1. In₂SnO₅(001) surface in #63, film thickness 15.7 Å: PBEsol electron affinity 5.47 eV